Computed values

Q: What does DFT-LDA give for Co4GaAlSn2 [Pmmm]?
A: The net magnetization is 0.24 μB per atom.

Task: estimate the r²SCAN result for Mg2Y2HgAu3 [I4mm] (remark: without LO-TO splitting).
Answer: highest Γ-point phonon frequency 221 cm-1

Q: What does HSE give for YTiInGa [F-43m] (remark: not the ground state; doubtful: it includes the strain energy of another functional's geometry)?
A: The ΔH_f is -0.38 eV per atom.

Q: What does r2SCAN+rVV10 give for Ni4HgSb [C2/m]?
A: The ΔH_f is 0.11 eV per atom.